Computed values

| crystal | system | theory | ionization energy [eV] |
|---|---|---|---|
| tungsten disulphide | free-standing 2D crystal, uniaxially strained in-plane by +2%, normal to a shortest lattice vector | PBE | 5.67 |